Calculations on trigonal Fe2Ni (space group P-3m1) with GGA-PBE yield a unit cell dimension a of 4.039 Å, a c lattice constant of 2.472 Å, a mass density of 8.100 g cm⁻³, an average nearest-neighbor distance ⟨d_NN⟩ of 2.463 Å and a minimum interatomic distance of 2.459 Å. Calculations on CuAl2-type Zr2Ni(1 0 1) (6.1 Å thick film) with PW91 (remark: doubtful: it includes the strain energy of another functional's geometry) yield a γ_surf of 1.9 J/m^2. Calculations on LiNbO3-type zinc metagermanate(11-20) (space group R3c) (10.2 Å thick film) with GGA-PBE yield an E_vac − E_VBM of 7.0 eV. Calculations on monoclinic Al3InP2AsSb (space group Pm) with revTPSS yield a harmonic average of the effective mass of holes over crystal directions of 0.232 mₑ and a mixing enthalpy with respect to Pm In4P2AsSb and Pm Al4P2AsSb of 11.15 meV atom⁻¹. Calculations on orthorhombic Lu2FeNi3B4C2 (space group C222) with PET-OMat-S (machine-learned potential) yield an aggregate shear-wave velocity V_S of 2.727 km s⁻¹ and a θ_D from elastic constants of 416.1 K. With MACE-MPA-0 (machine-learned potential), we obtain for WMoB2 (space group I-4m2) a bulk modulus B_0 of 417 GPa. With PBEsol+D3, we obtain for a 2D slab of 4H-tin(IV) sulfide (space group P63mc) (2-layer-thick film) a cleavage energy of 0.4 J/m^2. Calculations on Ge7C (space group P-43m) with GGA-PBE yield a mass density of 5.237 g cm⁻³, an average nearest-neighbor distance ⟨d_NN⟩ of 2.259 Å, a unit cell dimension a of 5.485 Å, an average distance d_avg from Ge to the 4 nearest atoms of 2.419 Å and an average distance d_avg from C to the 4 nearest atoms of 2.134 Å.